Calculated properties

1. tetragonal ordered Mg₀.₂Cd₀.₄Hg₀.₄Se (space group No. 119), (100) facet, thickness t = 6.5 Å: r2SCAN average nearest-neighbor distance 2.596 angstrom, slab thickness between the outermost nuclei 4.772 angstrom, shortest interatomic distance 2.509 angstrom